Computed values

* Nb2O8Pb3 (R-3m, #166), in the unit cell of Ba3Nb2O8: HSE06 theoretical bandgap 4.36 eV [experiment: unstrained Nb2O8Pb3 (phase not stated): band gap = 2.72 eV]
* Fe4GaSc5 (P4/mmm, #123): PBEsol (remark: doubtful) DOS within ~0.2 eV of EF 1.056 states/eV per atom